DFT results

CH3/Ru(0001) adsorption system
functional: rev-vdW-DF2
nearest surface Ru distance from adsorbate C: 2.28 angstrom
length of the C–H bond in the adsorbed state: 1.12 angstrom